{"formula": "Ca2ZnCdP2", "sg": "Cm", "case": "periodic 1/1 multilayer", "xc": "r²SCAN", "ΔEf [eV per atom]": -0.8}
{"formula": "CaHgGe", "sg": "P63/mmc", "xc": "PET-MAD-S 1.6 (machine-learned potential)", "C44 [GPa]": 25.12, "maximum phonon frequency at Γ (simulation cell) [cm^-1]": 192.5, "Poisson's ratio (Hill)": 0.258, "longitudinal acoustic velocity (polycrystalline average) [km/s]": 3.558, "polycrystalline shear wave velocity [km/s]": 2.031, "θD from the mean sound velocity [K]": 231.7}
{"formula": "LaCo", "sg": "P63/mmc", "xc": "GGA-PBEsol", "atomic volume [Å³/atom]": 21}
{"formula": "Mo2RhCu5", "sg": "Amm2", "xc": "r2SCAN+SOC", "remark": "doubtful: it includes the strain energy of another functional's geometry", "ΔEf [eV per atom]": 0.3}
{"formula": "Co2Cu2NiAg", "sg": "Amm2", "case": "1 + 1 superlattice", "xc": "PET-OMat-S (machine-learned potential)", "bulk modulus B [GPa]": 149}
{"formula": "MgPt2Si2", "sg": "Cmcm", "xc": "r²SCAN", "computed band gap Eg [eV]": 0.0}
{"formula": "L12 PtNi3", "xc": "LDA", "computed band gap Eg [eV]": 0.0}
{"formula": "Fe2ZnSi", "sg": "P4/mmm", "xc": "WC", "near-Fermi-level density of states (DOS, window half-width ≈ 0.4 eV) [states/eV per atom]": 0.940, "electron spin polarization in an energy window around EF [%]": -50.87, "maximum site-projected spin moment [μ_B]": 0.709}
{"formula": "Cr2Co2AlGa", "sg": "Amm2", "case": "1 + 1 superlattice", "xc": "MACE-MPA-0 (machine-learned potential)", "G_Hill [GPa]": 70.80, "modulus of elasticity (Hill average) [GPa]": 181.2, "Poisson's ratio (Hill)": 0.280, "longitudinal acoustic velocity (polycrystalline average) [km/s]": 5.550, "polycrystalline shear wave velocity [km/s]": 3.068, "θD from the mean sound velocity [K]": 448.0}
{"formula": "ordered Zr0.5Ti0.5Co2", "sg": "F-43m", "xc": "BLYP", "remark": "doubtful: it includes the strain energy of another functional's geometry", "ΔEf [eV per atom]": -0.3}
{"formula": "LiMgYAg", "sg": "F-43m", "case": "periodic 1/1 multilayer", "xc": "r2SCAN-L", "near-Fermi-level density of states (DOS, window half-width ≈ 0.4 eV) [states/eV per atom]": 0.829}
{"formula": "KFeO3", "sg": "Pm-3m", "xc": "BLYP", "computed band gap Eg [eV]": 0.0}
{"formula": "YbPd2Pt", "sg": "P4/mmm", "xc": "TASK", "near-Fermi-level density of states (DOS, window half-width ≈ 0.4 eV) [states/eV per atom]": 0.682}
{"formula": "PbSe2", "sg": "Pnnm", "xc": "HLE16", "photon energy at which the absorption coefficient reaches 10 μm⁻¹ [eV]": 1.536, "R at 589 nm [%]": 25.24, "n at 589 nm": 2.841, "k (589 nm)": 0.669, "n at 193 nm": 0.781, "k (193 nm)": 2.211}
{"formula": "Au3GaTe2Se2", "sg": "Fmm2", "case": "periodic 1/1 multilayer", "xc": "GGA-PBEsol", "near-Fermi-level density of states (DOS, window half-width ≈ 0.4 eV) [states/eV per atom]": 0.453}
{"formula": "Ba2Sr3Pt", "sg": "Immm", "xc": "GGA-PBEsol", "ΔEf [eV per atom]": -0.3}